DFT results

fluorinated bixbyite In2O3(111), with 3.4 F per nm², ligand transfer F* + SOCl2 → Cl* + SOFCl, which hands Cl to a top In atom (originally bonded to 3 O and 3 F), 1.78 nm² cell by rev-vdW-DF2//r2SCAN+rVV10 (remark: r2SCAN+rVV10 missed its lab check on barriers; a higher saddle may lie on the way; the barrier may be largely the molecule's release from another site) => reaction barrier with respect to the adsorbed reactant 1.23 eV, apparent activation barrier relative to the separated reactants 0.51 eV, reverse activation energy from the adsorbed products 0.05 eV
solid Ga(C12H22N3)(Me)2 (C12H22N3 has SMILES CN(C)Cc1ccc(CNC(C)(C)C)[n-]1), molecular crystal, space group P21/c, 4 formula units per primitive cell, hypothetical packing copied from the Al analogue by r2SCAN+rVV10//rev-vdW-DF2 (remark: the same calculation in rev-vdW-DF2 missed its lab check on differences between like compounds) => electronic sublimation energy (no vibrational corrections) 133.2 kJ mol⁻¹, ΔH_sub(298 K) estimated as ΔE_static − 2RT 128.2 kJ mol⁻¹